tetragonal Sr2Sn2O5Te (No. 97), pressurized to 2 GPa; PET-MAD-S 1.6 (machine-learned potential); atomic volume: 16.3 Å³ per atom